* Ca3 Ga4 Y1 [No. 123]: r2SCAN stiffness coefficient c11 69.3 GPa, stiffness coefficient c12 34.8 GPa, stiffness coefficient c13 38.5 GPa, stiffness coefficient c33 64.5 GPa, stiffness coefficient c44 47.9 GPa, stiffness coefficient c66 50.2 GPa
* La1 Rh2 Sn1 [No. 166]: r2SCAN CIELAB lightness 79, CIELAB red-green coordinate a* -2, CIELAB b* (+ yellow, − blue) 2, chroma (C*ab) 3